Computed values

crystal; space group; functional; result; experimental value
Ga7AuSr2; P-4m2, #115; DFT-r2SCAN; "reflectance (450 nm) 58 %; reflectance (550 nm) 59 %; reflectance (633 nm) 59 %; reflectance (650 nm) 59 %"; -
Ni2TlS3; P-3m1, #164; DFT-r2SCAN; formation energy -0.49 eV/atom; -
RhAcSbO; P4/nmm, #129; DFT-r2SCAN; "wavelength (dip in reflectance) 450 nm; reflectance (dip in reflectance) 29 %"; -
La2YNi; Cmcm; DFT-r2SCAN; "resistivity times mean free path along worst axis 46.3 ×10⁻¹⁶ Ω m²; spin polarisation of current -1 %"; -
Cr3TeO8; P6_3mc, #186; DFT-HSE06; "sizes of the largest moments within atomic spheres (Cr) 2.25 μB; sizes of the largest moments within atomic spheres (O) 0.31 μB"; -
ReLa7Cl12; R-3, #148; r²SCAN+rVV10; "mean Bader charge (La) 1.67 e; mean Bader charge (Re) -2.35 e; mean Bader charge (Cl) -0.78 e"; -
BiSr2NaS4; Imma, #74; DFT-HSE06; computed band gap 2.63 eV; -
Np2NaCs3Te6; C2/m, #12; DFT-HSE06; computed least direct gap 1.66 eV; -
Mn3Fe2TiP6O24; P1, #1; DFT-HSE06; computed least direct gap 2.24 eV; -
Ga4PtIr3Sr2; P-4m2, #115; DFT-r2SCAN; "electrons per atom (filled shells, Ir 5d) 8.3; band centre from the Fermi level (filled shells, Ir 5d) -2.44 eV; electrons per atom (filled shells, Pt 5d) 9.0; band centre from the Fermi level (filled shells, Pt 5d) -3.61 eV; electrons per atom (filled shells, Ga 4s) 1.3; band centre from the Fermi level (filled shells, Ga 4s) -6.91 eV"; -
Ga2Al2Sb2O9; Pbam; DFT-r2SCAN; "electrons per atom (filled shells, Sb 5s) 1.5; band centre from the valence band top (filled shells, Sb 5s) -5.92 eV; electrons per atom (filled shells, Sb 5p) 1.5; band centre from the valence band top (filled shells, Sb 5p) -3.50 eV; electrons per atom (filled shells, O 2p) 5.1; band centre from the valence band top (filled shells, O 2p) -3.11 eV"; -
NaPO3; P-1, #2; r²SCAN shifted to the HSE06 gap; "refractive index at 589 nm (along a) 1.52; refractive index at 589 nm (at 36° from b) 1.53; refractive index at 589 nm (at 41° from c) 1.55"; NaPO3 (amorphous): refractive index = 1.482 (at 589 nm)